DD-r2SCANH with spin-orbit coupling gives O4SbSc (P21212) a DD-r²SCANH Eg(min. direct) − Eg(fundamental) of 0.00 eV. DD-r2SCANH with spin-orbit coupling gives AlC6Cs2N6Re (Fm-3m) a DD-r²SCANH Eg(min. direct) − Eg(fundamental) of 0.35 eV. DD-r2SCANH predicts that scandium sesquioxide (Pna21) has a DD-r²SCANH Eg(min. direct) − Eg(fundamental) of 0.05 eV. DD-r2SCANH gives AlOF (P-6m2) a DD-r²SCANH Eg(min. direct) − Eg(fundamental) of 0.15 eV. DD-r2SCANH with spin-orbit coupling gives MgZn2Se3 (magnesium zinc selenide) (Cc) a DD-r²SCANH Eg(min. direct) − Eg(fundamental) of 0.00 eV. DD-r2SCANH with spin-orbit coupling predicts that Cu3LiRe6S8Te3 (R-3c) has a DD-r²SCANH Eg(min. direct) − Eg(fundamental) of 0.02 eV. DD-r2SCANH with spin-orbit coupling predicts that luzonite-type Ga3InN4 has a DD-r²SCANH Eg(min. direct) − Eg(fundamental) of 0.00 eV. DD-r2SCANH with spin-orbit coupling gives LaCuO2 (lanthanum copper oxide) (Pnma) a DD-r²SCANH Eg(min. direct) − Eg(fundamental) of 0.40 eV. DD-r2SCANH with spin-orbit coupling predicts that spinel magnesium gallium oxide has a DD-r²SCANH Eg(min. direct) − Eg(fundamental) of 0.00 eV. DD-r2SCANH gives MgCN2 (R-3m) a DD-r²SCANH Eg(min. direct) − Eg(fundamental) of 0.80 eV. DD-r2SCANH with spin-orbit coupling predicts that Cs4S2SeTe3 (P-1) has a DD-r²SCANH Eg(min. direct) − Eg(fundamental) of 0.11 eV. DD-r2SCANH with spin-orbit coupling predicts that PbTi3O7 (lead titanium oxide) (P21/m) has a DD-r²SCANH Eg(min. direct) − Eg(fundamental) of 0.36 eV. DD-r2SCANH with spin-orbit coupling predicts that GaInSSe2 (Cmc21) has a DD-r²SCANH Eg(min. direct) − Eg(fundamental) of 0.01 eV. DD-r2SCANH with spin-orbit coupling gives CuAu-ordered copper aluminium disulphide a DD-r²SCANH Eg(min. direct) − Eg(fundamental) of 0.00 eV. DD-r2SCANH with spin-orbit coupling predicts that K2TeS2 (Cmc21) has a DD-r²SCANH Eg(min. direct) − Eg(fundamental) of 0.09 eV. DD-r2SCANH with spin-orbit coupling predicts that Rb2CuNbTe4 (rubidium copper niobium telluride) (Fddd) has a DD-r²SCANH Eg(min. direct) − Eg(fundamental) of 0.36 eV. DD-r2SCANH with spin-orbit coupling predicts that RbVWO6 (rubidium vanadium tungsten oxide) (Cc) has a DD-r²SCANH Eg(min. direct) − Eg(fundamental) of 0.27 eV. DD-r2SCANH with spin-orbit coupling gives WO3 (P21/c) a DD-r²SCANH Eg(min. direct) − Eg(fundamental) of 0.00 eV. DD-r2SCANH with spin-orbit coupling predicts that InAlP2 (indium aluminum phosphide) (I-42d) has a DD-r²SCANH Eg(min. direct) − Eg(fundamental) of 0.00 eV. DD-r2SCANH with spin-orbit coupling predicts that Hf3TiO8 (hafnium titanium oxide) (I-42m) has a DD-r²SCANH Eg(min. direct) − Eg(fundamental) of 0.17 eV. DD-r2SCANH with spin-orbit coupling gives tetragonal tantalum oxide phosphate a DD-r²SCANH Eg(min. direct) − Eg(fundamental) of 0.52 eV. DD-r2SCANH with spin-orbit coupling gives ZnGeTeO6 (P321) a DD-r²SCANH Eg(min. direct) − Eg(fundamental) of 0.04 eV. DD-r2SCANH with spin-orbit coupling gives B3GeNa (R-3m) a DD-r²SCANH Eg(min. direct) − Eg(fundamental) of 0.31 eV. DD-r2SCANH predicts that MgBeS2 (magnesium beryllium sulfide) (Pna21) has a DD-r²SCANH Eg(min. direct) − Eg(fundamental) of 0.17 eV.